DFT results

Compound; Space group; System; Functional; Remark; Result
W(NH₂)₂Br₃ + NH₃ → W(NH₂)₃Br₂ + HBr protolysis transition state in the gas phase; -; doublet path; ωB97X-D3(BJ); -; "magnitude of the imaginary wavenumber 519 cm⁻¹; Hirshfeld charge of the first reactant fragment -0.08 e; summed atomic spin populations Σρ_spin of the reactant 1 fragment 0.97"
GaN:P (P63mc, [P] = 2.7×10²¹ cm⁻³, 6.25% of N sites); -; periodic array of neutral dopants, at the undoped r2SCAN lattice, no spin-orbit coupling; r2SCAN meta-GGA; "not checked against measurements; the valence band edge is ill-defined"; "doping-induced shift of the lowest VBM-derived level -0.244 eV; spectral weight of the lowest sublevel of the split valence band edge 54 %; doping-induced shift of the second-lowest VBM-derived level 0.810 eV; VBM spectral weight (second split component from the bottom) 38 %"
hexagonal La2O3; P-3m1; Al on La's site next to Al on La's site, charge +1, spin 1/2, about C1 symmetry, nucleus: La with 7 O at 2.35 to 2.81 Å, 2.81 Å from the atom with the most spin, mean of 2 alike; r²SCAN on HSE06 geometries; the isotropic part lacks core polarization; "¹³⁹La isotropic hyperfine coupling constant -12.2 MHz; axial component T of the ¹³⁹La A-tensor (A∥ = a_iso + 2T) -1.19 MHz"
a-SiO₂ surface, F surface density 4.1 nm⁻²; -; ligand transfer F* + Ga(CH3)3 → CH3* + GaF(CH3)2, which hands CH3 to a top Si atom (originally bonded to 3 O and 1 F), 1.45 nm² cell; RPBE//r²SCAN+rVV10; "not checked against measurements; one patch of a glass that a learned potential made; the surface is metastable, as it has a lower form"; "E_ads before reaction (negative = bound) 0.31 eV; energy change of reaction, separated reactants to products after desorption -0.01 eV; energy change from the separated reactants to the products as adsorbed, desorption not included 0.15 eV; desorption energy of the product molecule -0.16 eV"